First-principles data

Q: What does HSE06 give for a (10-10)-oriented La3IrNi2Sn3 surface in P-62m (12.8 Å thick)?
A: The calculated VBM–CBM gap is 0.0 eV.

Q: What does r2SCAN give for the (11-20) surface of Cr2RhN in R3m (4.0 Å film)?
A: The calculated VBM–CBM gap is 0.0 eV.

Task: estimate the PBEsol result for a (100)-oriented Ti4MoIr3 surface in I4/mmm (10.9 Å thick).
Answer: calculated VBM–CBM gap 0.0 eV

Task: estimate the HSE06 result for Co2Ge (dicobalt germanide) in Pnma.
Answer: calculated VBM–CBM gap 0.0 eV
As measured, Co2Ge (hexagonal, P63/mmc) has a band gap of 0 eV (metallic, no gap).

Task: estimate the PBEsol result for a (010) slab of AlSb (aluminum antimonide) in Cm (6.4 Å thick).
Answer: calculated VBM–CBM gap 0.0 eV
Experiment gives bulk AlSb (cubic, F-43m) a band gap of 1.62 eV (298 K).

Task: estimate the PBEsol result for a (11-20)-oriented Hf4AlC2Se surface in P-6m2 (8.3 Å thick).
Answer: calculated VBM–CBM gap 0.0 eV

Task: estimate the HLE16 result for a (11-20)-oriented KCuTe surface in P-6m2 (19.7 Å thick).
Answer: calculated VBM–CBM gap 2.1 eV

Task: estimate the PBEsol+DMFT result for a (001)-oriented ZrCoSi surface in Pnma (7.0 Å thick).
Answer: calculated VBM–CBM gap 0.0 eV

Q: What does GW (G₀W₀@PBEsol) give for Ge4Se3Te in P21/m?
A: The calculated VBM–CBM gap is 0.9 eV.

Task: estimate the HSE06 result for a (110)-oriented RhPt2Ni2Al5 surface in P4/mmm (4.2 Å thick).
Answer: calculated VBM–CBM gap 0.0 eV

Q: What does HISS give for NaSnF2Cl in P2_1/m?
A: The calculated VBM–CBM gap is 4.9 eV.

Task: estimate the HSE06 result for the (110) surface of Sc3Pd2Cu in P4/mmm (9.2 Å film).
Answer: calculated VBM–CBM gap 0.0 eV

Task: estimate the HISS result for Ca4Ag3AuPb8 in I-42m.
Answer: calculated VBM–CBM gap 0.0 eV

Q: What does r²SCAN+rVV10 give for a (100)-oriented Ti5In2Bi surface in I4/mmm (8.4 Å thick)?
A: The calculated VBM–CBM gap is 0.0 eV.

Q: What does HSE06 give for a (100) slab of K2ZnF4 (potassium tetrafluorozincate) in I4/mmm (10.2 Å thick)?
A: The calculated VBM–CBM gap is 6.1 eV.

Q: What does r2SCAN give for a (11-20) film of Co2Ni7 (about 8 Å thick ({211} on the underlying cubic axes))?
A: The calculated VBM–CBM gap is 0.0 eV.

Task: estimate the SG4 result for a (001)-oriented film of Sr2NF (strontium nitride fluoride) (slab thickness of about 13 Å).
Answer: calculated VBM–CBM gap 1.1 eV

Task: estimate the HSE06 result for La3Ni2Ge2 in Immm.
Answer: calculated VBM–CBM gap 0.0 eV

Q: What does LDA give for a (100)-oriented film of HfGe2 (hafnium digermanide) (slab thickness of about 8 Å)?
A: The calculated VBM–CBM gap is 0.0 eV.

Q: What does PBEsol give for the (0001) surface of Li2NiO2 in P-3m1 (4.9 Å film) (remark: doubtful: two programs disagree under PBEsol)?
A: The calculated VBM–CBM gap is 1.1 eV.

Q: What does HSE06 give for a (100)-oriented Si4CGe3 surface in I-42m (13.1 Å thick)?
A: The calculated VBM–CBM gap is 0.5 eV.

Q: What does HSE12s give for a (001)-oriented Cr4SnS8 surface in F-43m (10.0 Å thick)?
A: The calculated VBM–CBM gap is 0.8 eV.

Task: estimate the HSE06 result for a (11-20)-oriented BaNiCu2 surface in R3m (10.4 Å thick).
Answer: calculated VBM–CBM gap 0.0 eV

Q: What does HSE06 give for a (100)-oriented film of Mg3Hf2TiN6 (slab thickness of about 13 Å, indexed in the ordered cell, Mg atoms nearest the surface replaced with Mn)?
A: The calculated VBM–CBM gap is 0.0 eV.